{"formula": "W(110) with 3.5 Cl/nm² on the terrace", "case": "etch step *WOCl2 + *Cl → WOCl3(g) (the W is an adatom, and takes Cl from the terrace), A = 1.13 nm² per surface cell", "xc": "transition-state theory on RPBE//r2SCAN+rVV10", "remark": "not checked against measurements; a higher saddle may lie on the way; the products lie above the transition state", "log10 of the rate constant of crossing the barrier in s⁻¹ (25 °C)": 1.0, "log10 of the rate constant of crossing the barrier in s⁻¹ (250 °C)": 5.8, "log10 of the rate constant of crossing the barrier in s⁻¹ (600 °C)": 8.4}